DFT results

crystal; space group; system; functional; remark; result
La5Ga4Al; P4/mmm; -; DFT-PBEsol; -; E_form -0.52 eV atom⁻¹
Ge2Si3; C2/c; -; PET-MAD-S 1.6 (machine-learned potential); -; E_form 0.00 eV atom⁻¹
YCuMnGe2; I-4m2; neutral Ge-on-Cu antisite, 25-atom cell, from the pure elements; DFT-r2SCAN; -; formation energy E_f 1.16 eV
Pd3Ca2; -; (110) slab, thickness ≈ 9 Å; DFT-r2SCAN; -; theoretical band gap Eg 0.00 eV
CuBr2; C2/m; sheet, 3 layers; rev-vdW-DF2; -; DOS near EF (about ±0.2 eV) 0.720 states/eV per atom
TiMn2O6; P-31m; (10-10) surface, 8.3 Å film; DFT-PBEsol; not the ground state; surface energy γ 1.85 J m⁻²
paramontroseite VO2; Pnma; Cr substituting for V, 1 in 8; DFT-r2SCAN; -; "lattice constant a 9.234 Å; lattice constant b 2.852 Å; unit-cell parameter c 4.805 Å; mean distance between the dopant and its 6 nearest neighbours 1.951 Å; ΔV/V (per-atom volumes) -0.052 %"
Mg3HfAu4; P4/mmm; (110) surface, 9.1 Å film; DFT-PBEsol; -; electron work function 4.12 eV
wurtzite GaAs; P63mc; calcium substituting for gallium, site fraction 1/18; DFT-PBEsol; doubtful; "total magnetization of the cell 0.179 Bohr magnetons; largest local spin magnetic moment μ_spin 0.015 Bohr magnetons"
RuFe3Ca2Si2P2; C2; -; mBEEF; doubtful: it includes the strain energy of another functional's geometry; E_form -0.57 eV atom⁻¹
FeGaCu2S4; C2; -; MACE-MPA-0 (machine-learned potential); -; mean atomic volume 18.8 A^3/atom
Mg2ScCu; I4/mmm; (100) surface, 6.7 Å film; DFT-r2SCAN; doubtful; DOS near EF (about ±0.2 eV) 0.644 states/eV per atom
Ga3In3STe5; Cm; -; r2SCAN+D3(BJ); -; hole effective mass (harmonic mean over directions) 0.326 m_e
SrCa2Zn2Ga2; R-3m; (11-20) surface, 11.2 Å film; HSE12; -; electron work function 3.43 eV
rock-salt TiN; Fm-3m; Al substituting for Ti, 1 in 16; vdW-DF3-opt2; doubtful: it includes the strain energy of another functional's geometry; substitution energy E_sub 1.64 eV
Ti4CrN5; R-3m; neutral Ti vacancy (site 1 of 2), 40-atom cell, from the pure elements; DFT-r2SCAN; doubtful: it includes the strain energy of another functional's geometry; formation energy E_f 2.92 eV
Hf2ZrTiS8; Pm; sheet, 1 layer; r2SCAN+D3(BJ); -; theoretical Eg^dir 0.969 eV
Hf2TaTe6; C2/m; sheet, 1 layer; BEEF-vdW; -; electron work function 4.77 eV
(110) AgPdSr2 surface; P4/mmm; slab thickness = 10.6 Å; DFT-r2SCAN; doubtful; DOS near EF (about ±0.2 eV) 0.522 states/eV per atom
LaO3; Cmcm; -; DFT-PBEsol; -; DOS near EF (about ±0.2 eV) 0.172 states/eV per atom
Zr4NiGe; I422; As substituting for Ge, 1 in 4; PBEsol+DMFT; -; "largest persistent d-electron local moment in the paramagnet 0.076 Bohr magnetons; largest instantaneous d-electron local moment 1.050 Bohr magnetons"
Au4PtSc5; P4/mmm; -; PET-OMat-S (machine-learned potential); -; "G_VRH 27.22 GPa; Hill-averaged Young's modulus 75.20 GPa; second-order elastic constant C11 124.7 GPa; second-order elastic constant C12 96.03 GPa; second-order elastic constant C13 97.59 GPa; second-order elastic constant C33 120.2 GPa"
In2Ga2BAs5; R3m; (11-20) surface, 8.0 Å film; DFT-HSE06; -; electron affinity 3.87 eV
Pt2PdAl; Fmmm; Ga substituting for Al, 1 in 8; DFT-HSE06; -; DOS near EF (about ±0.4 eV) 0.408 states/eV per atom
InNa4Br5; I4/m; -; HISS+SOC; -; theoretical band gap Eg 3.48 eV
SrFe2OS2; Pmmn; Ga substituting for Fe, 25% Ga; PBEsol+DMFT; not the ground state; "largest persistent d-electron local moment in the paramagnet 3.286 Bohr magnetons; largest instantaneous d-electron local moment 3.374 Bohr magnetons"
AcCsTe2; R-3m; antimony substituting for tellurium, 25% Sb doping; optB88-vdW; doubtful: the moment doesn't fit the electron count, so bands are partly filled on this k-mesh; "theoretical maximum gap around the Fermi energy 0.934 eV; theoretical HOMO-LUMO gap 0.000 eV"
ZnHf5; P4/mmm; -; DFT-r2SCAN; -; E_form -0.05 eV atom⁻¹
Zr3Mn3Ge2Si; P-62m; (10-10) surface, 5.7 Å film; DFT-HSE06; doubtful: it includes the strain energy of another functional's geometry; surface energy γ 2.25 J m⁻²
RuPbTeO6; P312; -; MACE-MPA-0 (machine-learned potential); -; E_form -1.24 eV atom⁻¹
AlZr3N; Cmcm; tungsten substituting for zirconium (15-fold site), site fraction 1/18; DFT-r2SCAN; -; substitution energy E_sub 1.88 eV
WTiSi3C5; P3m1; neutral C vacancy (next to 3 Si and 1 W), 40-atom cell, from the pure elements; DFT-r2SCAN; -; formation energy E_f 1.81 eV